First-principles data

Compound; Space group; System; Theory; ΔEf [eV]
FeCoGa; I4mm; neutral Fe vacancy, 27-atom cell, from the pure elements; GGA-PBEsol; 0.9